First-principles data

| Formula | Symmetry | Case | Functional | Remark | A$_{iso}$(⁶⁹Ga) [MHz] | Axial hyperfine coupling constant b of ⁶⁹Ga (with A∥ = a + 2b) [MHz] |
|---|---|---|---|---|---|---|
| wurtzite gallium nitride | - | pair made of a Mn dopant on a Ga site and interstitial Be, charge +2, spin 2, about Cs symmetry, nucleus: Ga with 4 N at 1.94 to 1.98 Å, 3.15 Å from the atom with the most spin, mean of 2 alike | r2SCAN on HSE06 geometries | the isotropic part lacks core polarization; in a test radical the isotropic part was over 25% off the all-electron value | 11.0 | 0.59 |
| β-Ga2O3 | C2/m | Li on Ga's site next to Ti on Ga's site, charge +2, spin 3/2, on the Ga site with 4 O at a mean 1.84 Å and the Ga site with 6 O at a mean 2.00 Å, about Cs symmetry, nucleus: Ga with 4 O at 1.82 to 1.89 Å, 3.54 Å from the atom with the most spin, mean of 2 alike | DD-PBE0 on HSE06 geometries | the ground state is unsure; the isotropic part lacks core polarization | -25.8 | 0.42 |
| zinc-blende GaAs | F-43m | interstitial Ta, charge +1, spin 1, about C3v symmetry, nucleus: Ga with 4 As at 2.38 to 2.55 Å and 1 Ta at 2.69 Å, 2.69 Å from the atom with the most spin, mean of 3 alike | r2SCAN on HSE06 geometries | the isotropic part lacks core polarization; in a test radical the isotropic part was over 25% off the all-electron value | -31.5 | 4.62 |
| 3C-gallium phosphide | - | Si dopant on a P site, charge 0, spin 1/2, about Cs symmetry, nucleus: Ga with 3 P at 2.35 to 2.39 Å and 1 Si at 2.37 Å, 2.37 Å from the atom with the most spin, mean of 2 alike | HSE06 | probably depends on the cell's size; sensitive to the k-mesh; the isotropic part lacks core polarization | -20.0 | 6.88 |
| HfZrO4 | Pc | F on O's site next to Ga on Hf's site, polar orthorhombic phase, Hf and Zr in alternate (001) planes, charge -1, spin 1/2, on the O site with 2 Hf and 1 Zr at a mean 2.11 Å, about C1 symmetry, nucleus: Ga with 3 O at 1.97 to 2.00 Å, part of the defect and with the most spin | HSE06 | this charge is never the stable one; the isotropic part lacks core polarization | 7521 | 45.3 |